compound; space group; case; functional; electronic DOS in a window of about ±0.4 eV centered on the Fermi energy [states/eV per atom]; E(ε) − E(0) [meV/atom]; uniaxial stress (tension positive) [GPa]
Ta3Al3C5; P63/mmc; +1% uniaxial strain along [1-100], other dimensions held; DFT-PBEsol; 0.264; 1.216; 4.440